Compound, System, Theory, Remark, K conduction valley energy referenced to the CBM in the undoped host [eV], Change in the K-point conduction valley energy measured from the band edge due to doping [eV], "Valence-band maximum minus the K valence-valley energy, undoped host [eV]", Change on doping of the energy by which the K valence valley sits below E_V [eV]
2H-MoTe₂ (P63/mmc) substitutionally doped with germanium to 5.4×10²⁰ cm⁻³ (2.08% of the tellurium sites), "layered bulk, neutral dopants in a periodic supercell, undoped r2SCAN+rVV10 lattice parameters, without SOC", LAK on r2SCAN+rVV10 geometries, not checked against measurements, 0.172, -0.002, 0.025, 0.002